ZrRhSb in F-43m
functional: r²SCAN
phonon cutoff frequency: 246 1/cm
ω$_{LO}$,max at Γ: 246 1/cm
phonon band center: 165 1/cm
Debye temperature from the mean phonon frequency: 317 K
widest gap in the phonon density of states: 0 1/cm
zero-point energy: 30.7 meV per atom

LiMnBO3 in P-6
functional: r²SCAN+U
phonon cutoff frequency: 1369 1/cm
ω$_{LO}$,max at Γ: 1367 1/cm
phonon band center: 495 1/cm
Debye temperature from the mean phonon frequency: 949 K
widest gap in the phonon density of states: 267 1/cm
zero-point energy: 92.0 meV per atom

KY(SeO$_{4}$)$_{2}$ in C2/m
functional: r²SCAN
remark: has imaginary modes; without LO-TO splitting
ω$_{max}$(Γ): 976 1/cm

Sn$_{5}$Se$_{5}$S in C2/m
functional: r²SCAN+rVV10
remark: has imaginary modes; without LO-TO splitting
ω$_{max}$(Γ): 156 1/cm